DFT results

Task: estimate the PBEsol result for Hg2Zn5S5Se2 [R3m].
Answer: volume per atom 21.8 A^3/atom

Q: What does vdW-DF give for SiSe [Cmc2_1]?
A: The calculated VBM–CBM gap is 0.29 eV.

Q: What does HSE06 give for Cu5WSi4 [P4/mmm]?
A: The ΔEf is 0.37 eV/atom.

Task: estimate the BEEF-vdW result for LuCu4 [I4/m] (in the unit cell of LuAg4).
Answer: calculated VBM–CBM gap 0.00 eV

Task: estimate the HSE12 result for C3H9IGe [P21/m] (on the lattice of C3H9ISn).
Answer: calculated VBM–CBM gap 5.51 eV

Task: estimate the r2SCAN result for S [P3_221].
Answer: calculated VBM–CBM gap 2.42 eV
In experiments on S (Fddd), the band gap is 2.5 eV.

Task: estimate the LDA result for B5P3As2 [C2] (remark: doubtful: the result may owe much to the strain of another method's geometry).
Answer: calculated VBM–CBM gap 1.13 eV

Q: What does PBEsol give for Hf3Ga3Al2 [Pmmm] (in the unit cell of Ti3Ga3Al2)?
A: The average DOS within approximately ±0.2 eV of the Fermi level is 0.414 states/eV per atom, the Hill shear modulus is 100.6 GPa, the Young's modulus (Voigt–Reuss–Hill average) is 255.3 GPa, the Poisson's ratio from the Hill-averaged bulk and shear moduli is 0.269, the polycrystalline longitudinal sound velocity is 5.426 km s⁻¹ and the transverse wave speed cT in a polycrystalline solid is 3.050 km s⁻¹.

Q: What does PBEsol give for Ti5Pd [P4/mmm] (+0.8% strain applied along the [001] axis)?
A: The calculated VBM–CBM gap is 0.00 eV.

Q: What does r²SCAN+rVV10 give for Hf5TaVC3 [P3m1]?
A: The total magnetic moment per atom is 0.18 μ_B/atom.

Q: What does PET-OMat-S (machine-learned potential) give for MnFe2Pb3 [Cmmm]?
A: The lowest optical-branch frequency at the BZ center (negative for an imaginary mode) is 27.78 cm^-1.

Q: What does LDA give for Pd6Si [P4/mmm] (at 6 GPa)?
A: The calculated VBM–CBM gap is 0.00 eV.

Q: What does SOGGA give for CdIn3Ir4Rh4Al4 [P-43m]?
A: The ΔEf is -0.51 eV/atom.

Q: What does WC give for SiO2 [Cc]?
A: The conduction-band effective mass is 1.55 m_0.
In the lab, SiO2 (amorphous) shows an electron mass of 0.5 m_e (film, tunnelling effective mass, thermally grown thin oxide, Fowler-Nordheim tunnelling).

Q: What does mBJ give for SnGe3Se3Te [Amm2] (under biaxial strain of +2% in the (100) plane)?
A: The energy at which optical absorption first reaches 10 per micrometre is 1.083 eV, the R(589 nm) is 62.48 %, the RI at 589 nm is 4.990, the optical constant k at λ = 589 nm is 4.162, the RI at 193 nm is 1.129 and the optical constant k at λ = 193 nm is 1.978.

Task: estimate the HSE06+D3(BJ) result for VPtS3Se [P3m1] (alternating spin-up and spin-down (0001) planes).
Answer: calculated VBM–CBM gap 0.00 eV

Q: What does rev-vdW-DF2 give for MgLi4P2 [Cmmm]?
A: The average DOS within approximately ±0.2 eV of the Fermi level is 0.252 states/eV per atom.

Q: What does PBEsol give for MnAu8Cu2 [C2/m] (+0.75% biaxial strain in the (100) plane)?
A: The d_max from Au to its first coordination shell is 3.041 angstrom and the εzz (z normal to the (100) plane) is -1.181 %.

Q: What does PBEsol give for HfMnSe4 [C2/m] (remark: doubtful: it includes the strain energy of another functional's geometry)?
A: The ΔEf is -0.87 eV/atom.

Q: What does BEEF-vdW give for PtNi [R-3m]?
A: The total magnetic moment per atom is 0.50 μ_B/atom.
Experiment gives PtNi (disordered, Fm-3m) a saturation moment per atom of 0.25 μB (disordered, vibrating sample magnetometer).

Q: What does PET-MAD-S 1.6 (machine-learned potential) give for Al2CS [R-3m] (remark: without LO-TO splitting)?
A: The highest-frequency Γ mode without LO–TO splitting is 566 cm^-1.

Task: estimate the PBEsol result for Pt6Cu3AlIn2 [C2/m].
Answer: ΔEf -0.47 eV/atom

Task: estimate the LDA+U result for Lu2ScAuO6 [P-1].
Answer: calculated VBM–CBM gap 1.74 eV

Q: What does HSE06 give for CsClF6 [R-3] (remark: doubtful: two programs disagree under PBEsol)?
A: The RI at 193 nm is 1.466 and the optical constant k at λ = 193 nm is 0.000.

Task: estimate the BEEF-vdW result for TiTa2Ge6 [C222] (+0.8% strain applied along the [001] axis).
Answer: volume per atom 16.4 A^3/atom

Task: estimate the vdW-DF-cx result for Ni2CuSn [Amm2] (remark: doubtful: it includes the strain energy of another functional's geometry).
Answer: ΔEf -0.09 eV/atom

Q: What does PBE+U give for V3InO7 [P21/m]?
A: The maximum spin magnetic moment on a single atom is 1.880 μB.

Task: estimate the HSE06 result for Y5Mo2O12 [C2/m] (+1.5% strain applied along the [100] axis).
Answer: maximum spin magnetic moment on a single atom 0.345 μB

Task: estimate the PBE+U result for BaCr2As2O8 [P1].
Answer: ΔEf -2.16 eV/atom

Task: estimate the SevenNet-0 (machine-learned potential) result for Mg2VTaN4 [P2/m].
Answer: ΔEf -1.08 eV/atom

Q: What does r²SCAN+D3(BJ)+SOC give for HfIrSi5 [P4/mmm] (in the unit cell of HfIrGa5)?
A: The average DOS within approximately ±0.2 eV of the Fermi level is 0.616 states/eV per atom.

Task: estimate the HSE06 result for CaZrN2 [I4_1/amd].
Answer: volume per atom 13.1 A^3/atom